{"formula": "Ca1 Nb2 O6", "sg": "C2/m, No. 12", "xc": "HSE06", "effective mass of electrons [m₀]": 1.16}
{"formula": "Ag1 Al1 S2", "sg": "P6₃/mmc, No. 194", "observed": "Ag1 Al1 S2 (chalcopyrite, I-42d): refractive index = 2.3", "xc": "r²SCAN+D3(BJ)-ATM", "relative permittivity εr (electronic contribution, averaged over directions)": 6.408, "n_avg (long-wavelength limit, mean over directions)": 2.531, "birefringence (ne − no)": 0.246}
{"formula": "ZrRh2Pd", "sg": "P4/mmm", "xc": "HSE06", "volume per atom [Å³/atom]": 15.2}
{"formula": "Cd1 Cu2 S3 Se1 Sn1", "sg": "Cm, No. 8", "xc": "PBEsol", "Voigt–Reuss–Hill shear modulus [GPa]": 24.32, "isotropic Young's modulus in the Voigt–Reuss–Hill (VRH) scheme [GPa]": 65.54, "highest Γ-point phonon frequency of the simulation cell [cm-1]": 328.2, "energy of mixing ΔE_mix (reference states: Cu₂CdSnSe₄ and Cu₂CdSnS₄, both in space group I4̄2m) [meV/atom]": 2.284, "Poisson's ratio νH in the Hill approximation": 0.347, "aggregate compressional wave velocity VP [km s⁻¹]": 4.492}
{"formula": "C4 Hf1 Ta3", "sg": "Pmmm, No. 47", "xc": "HSE06", "remark": "without LO-TO splitting", "top zone-centre optical mode [cm-1]": 702}
{"formula": "Cu2 Sc3 Zn1", "sg": "P4/mmm, No. 123", "case": "+1% strain applied along the [110] axis", "xc": "r2SCAN", "mean density of states in a window of roughly ±0.2 eV centred on EF [states/eV per atom]": 0.627, "strain energy per atom [meV/atom]": 0.811, "applied uniaxial stress (σ > 0 for tension) [GPa]": 1.205}
{"formula": "Lu3 O7 Ta1", "sg": "C222₁, No. 20", "xc": "PET-OMAD-S (machine-learned potential)", "volume per atom [Å³/atom]": 12.9}
{"formula": "PdInO2", "sg": "R-3m", "xc": "HSE06", "mean density of states in a window of roughly ±0.2 eV centred on EF [states/eV per atom]": 0.096}
{"formula": "Ba1 O6 Ra1 Sn1 Zr1", "sg": "F4̄3m, No. 216", "xc": "PET-MAD-S 1.6 (machine-learned potential)", "bulk modulus [GPa]": 145}
{"formula": "ordered CdSiAs₀.₅Sb₁.₅", "sg": "C2, No. 5", "xc": "PBEsol", "remark": "doubtful: the gap is so narrow that the bands may be inverted", "hole effective mass (harmonic mean over directions) [m₀]": 0.048}
{"formula": "Br2 Cl4 Hf1 Rb2", "sg": "I4/m, No. 87", "xc": "r2SCAN", "remark": "doubtful", "hole effective mass (harmonic mean over directions) [m₀]": 1.828}
{"formula": "Cd1 Y1 Zn4", "sg": "P6/mmm, No. 191", "xc": "PBEsol", "ρ0λ along c [10⁻¹⁶ Ω m²]": 9.035}
{"formula": "Ag5 Au2", "sg": "C2/m, No. 12", "xc": "WC", "mean density of states in a window of roughly ±0.2 eV centred on EF [states/eV per atom]": 0.264}
{"formula": "Rh3 Si2", "sg": "C2/m, No. 12", "xc": "rev-vdW-DF2", "volume per atom [Å³/atom]": 14.2}
{"formula": "ordered Sc₀.₂₅Ga₀.₅Al₀.₂₅N", "sg": "Pmm2, No. 25", "xc": "PBEsol", "frequency of the lowest Γ-point optical mode (negative values denote imaginary frequencies) [cm-1]": 137.0, "relative permittivity εr (electronic contribution, averaged over directions)": 6.022, "n_avg (long-wavelength limit, mean over directions)": 2.454}
{"formula": "Cd1 N1 Y3", "sg": "Pm3̄m, No. 221", "xc": "LDA", "calculated band-gap energy [eV]": 0.00}